Simulation summary

hexagonal B<sub>4</sub>CrNO<sub>6</sub> (P6<sub>3</sub>mc), temperature: 300, grain: 20 by r2SCAN+U -> r2SCAN+U BTE 4ph share of heat-carrying phonon scattering at T = 300 K 2.4 %, Λ<sub>50</sub> (r2SCAN+U phonon BTE, 300 K) 269.1 nm
triclinic LaNiO<sub>4</sub> (P-1) by r2SCAN+U -> computed minimum direct band gap 1.43 eV
monoclinic As<sub>3</sub>CdCuK<sub>2</sub>Si (Pm), gap: HSE06, wavelength: 589, thickness: 500 by an independent-particle absorption spectrum with spin-orbit coupling (r2SCAN, with HSE06's shift) -> computed absorption onset relative to the band gap with spin–orbit coupling 0.39 eV, index of refraction at λ = 589 nm with spin–orbit interaction 3.34, birefringence at 589 nm with SOC 1.817
tetragonal barium tantalum molybdenum oxide Ba<sub>2</sub>TaMoO<sub>6</sub> (P4/mmm) by r2SCAN -> photon-energy span of the optically clear window above the lowest-lying plasmon mode 0.73 eV, width of the photon-energy interval showing hyperbolic behaviour 0.46 eV, chroma 70, L* 77, redness (a*) -9, CIELAB yellow-blue coordinate b* 69